Crystal, Case, Theory, Remark, Relaxation energy after the vertical transition (charge -1 to -2) [eV], Vertical level above valence band of 4H-SiC (charge -2 to -1) [eV], Relaxation energy after the vertical transition (charge -2 to -1) [eV], Mass-weighted displacement ΔQ between the charge states (-1/-2) [amu^½ Å]
C vacancy near the interface of SiO2 on the (1-100) face of 4H-SiC, "4-fold Si-coordinated site in 4H-SiC, 5.6 Å away from interface 1", HSE06, one site in one model; this method missed its lab check; includes rebonding, 0.64, 2.26, 0.48, 2.6